DFT results

the gas-phase reaction Si2H6 → SiH4 + SiH2 was studied in r²SCAN+rVV10//ωB97M-V (remark: the same calculation in ωB97M-V missed its lab check on main-group barriers; the saddle lies below the separated products), where its single-step activation enthalpy at 298 K equals 169.2 kJ/mol.

Within r²SCAN-D4//ωB97X-D3(BJ), gas-phase abstraction from WOF4 by CH3 to form WOF3 and CH3F (remark: the same calculation in ωB97M-V missed its lab check on activation energies; the saddle lies below the separated products; strong spin-orbit coupling is left out) is found to have a H(TS) − H(separated reactants) at 298 K on the doublet (S = 1/2) surface of 72.0 kJ/mol.

Within ωB97M-V//PBE0-D3(BJ), the gas-phase reaction Zr(NHtBu)(OMe)3 → Zr(NH2)(OMe)3 + Me2C=CH2 (remark: not checked against measurements) is found to have a single-step enthalpy barrier at 298 K of 288.0 kJ/mol, a GTS − G_reactants at 298 K and 1 bar, single step of 287 kJ/mol, a GTS − G_reactants at 500 K and 1 bar, single step of 286 kJ/mol and a GTS − G_reactants at 700 K and 1 bar, single step of 285 kJ/mol.

the gas-phase reaction CoCp(CO)2 + SiCl(OSiH3)3 → CoCl(CO)2 + Si(OSiH3)3(cyclo[CHCHCHCHCH]) (second reactant: a molecular model of a chloride; surface modeled: silica) was studied in ωB97M-V//ωB97X-D3(BJ) (remark: not checked against measurements), where its 298 K activation enthalpy for the singlet channel measured from the separated-reactant asymptote equals 165.2 kJ/mol.

Within ωB97M-V//PBE0-D3(BJ), the gas-phase reaction TiEt4 + H2O → TiEt3(OH) + C2H6 (remark: not checked against measurements; the barrier from the reactants' complex may be much higher) is found to have a ΔH‡ (298 K), one step, relative to separated reactants of 9.7 kJ/mol, a one-step Gibbs free energy barrier at 298 K and 1 bar relative to the separated reactants of 65 kJ/mol, a one-step Gibbs free energy barrier at 500 K and 1 bar relative to the separated reactants of 100 kJ/mol and a one-step Gibbs free energy barrier at 700 K and 1 bar relative to the separated reactants of 136 kJ/mol.

Within PBE0-D3(BJ)//ωB97X-D3(BJ), the gas-phase abstraction Ru(EtCp)2 + CH3 → Ru(cyclo[C(CHCH3)CHCHCHCH])(EtCp) + CH4 (remark: the same calculation in ωB97M-V missed its lab check on activation energies) is found to have a H(TS) − H(separated reactants) at 298 K on the doublet (S = 1/2) surface of 25.3 kJ/mol.

Within ωB97M(2)//PBE0-D3(BJ), the gas-phase reaction Ni(EtCp)2 + H2O → Ni(EtCp)(OH) + EtCpH (remark: not checked against measurements; the barrier from the reactants' complex may be much higher) is found to have a ΔH‡ (298 K), one step, relative to separated reactants of 128.2 kJ/mol.

the gas-phase reaction Ti(NEtMe)(OMe)3 → Ti(NHMe)(OMe)3 + C2H4 was studied in PBE0-D3(BJ) (remark: not checked against measurements), where its single-step enthalpy barrier at 298 K equals 270.6 kJ/mol and its ΔS‡ (298 K, 1 bar), one step equals -2 J/(mol K).

Within ωB97M(2)//PBE0-D3(BJ), the gas-phase reaction SiH3OCH(CH3)2 → CH3C(CH3)O + SiH4 (remark: the same calculation in ωB97M-V missed its lab check on main-group barriers) is found to have a single-step activation enthalpy at 298 K of 283.1 kJ/mol.

Within ωB97M-V//ωB97X-D3(BJ), the metathesis reaction TaCl5 + SiH(CH3)3 → TaHCl4 + SiCl(CH3)3 in the gas phase (remark: not checked against measurements) is found to have a 298 K activation enthalpy for the singlet channel measured from the separated-reactant asymptote of 43.2 kJ/mol.

the metathesis reaction ZrCl4 + SiH(CH3)3 → ZrHCl3 + SiCl(CH3)3 in the gas phase was studied in PBE0-D3(BJ)//ωB97X-D3(BJ) (remark: not checked against measurements; the saddle lies below the separated products), where its 298 K activation enthalpy for the singlet channel measured from the separated-reactant asymptote equals 81.3 kJ/mol.

the gas-phase abstraction Rh(C2H4)2(acac) + CH3 → Rh(CH3C(O)CHC(CH2)O)(C2H4)2 + CH4 (acac: acetylacetonate) was studied in ωB97M-V//ωB97X-D3(BJ) (remark: this method missed its lab check on activation energies), where its H(TS) − H(separated reactants) at 298 K on the doublet (S = 1/2) surface equals 40.4 kJ/mol.

Within ωB97M-V//ωB97X-D3(BJ), the gas-phase reaction Al(CH3CH(CH3)O)(CH3)2 + cyclo[NHSiH2NHSiH2] → Al(cyclo[NSiH2NHSiH2])(CH3)2 + CH3CH(CH3)OH (second reactant: a molecular model of a silazane ring of two Si; surface modeled: silicon nitride) (remark: not checked against measurements; the saddle lies below the separated products; a structure keeps a stray imaginary mode) is found to have a 298 K activation enthalpy for the singlet channel measured from the separated-reactant asymptote of -35.6 kJ/mol.

Within CCSD(T)//PBE0-D3(BJ), the gas-phase reaction GaMe2(NiPr2) → GaMe2(NHiPr) + propene (remark: not checked against measurements) is found to have a single-step enthalpy barrier at 298 K of 276.7 kJ/mol.

the gas-phase reaction Ga(NEt2) → GaH + EtN=CHMe was studied in ωB97M-V//PBE0-D3(BJ) (remark: not checked against measurements; the saddle lies below the separated products), where its single-step enthalpy barrier at 298 K equals 131.8 kJ/mol, its GTS − G_reactants at 298 K and 1 bar, single step equals 128 kJ/mol, its GTS − G_reactants at 500 K and 1 bar, single step equals 126 kJ/mol and its GTS − G_reactants at 700 K and 1 bar, single step equals 123 kJ/mol.

the gas-phase reaction Al(Me-amd)I2 → Al(CH3)I2 + CH3NCNCH3 (Me-amd: N,N'-dimethylacetamidinate) was studied in ωB97M(2)//PBE0-D3(BJ) (remark: the same calculation in ωB97M-V missed its lab check on main-group barriers; the saddle lies below the separated products; a bond opens before this saddle, over an unknown barrier), where its single-step activation enthalpy at 298 K equals 258.9 kJ/mol.